Simulation summary

When La₂S₂Se (#71) is calculated with HSE, the theoretical band gap is 3.04 eV.

We ran GGA-PBEsol on RhIr2Al4 (R-3m) (on the lattice of RhCo2Al4) and found that its theoretical band gap is 0.00 eV.